Calculated properties

r2SCAN predicts that boundary diffusion of Ti in hcp Ru along the (11-23)[1-100] symmetric tilt boundary (remark: this method missed its lab check; may depend on the cell's width) has an energy barrier for Ti interstitial or interstitialcy migration along [11-2-2] of 0.94 eV.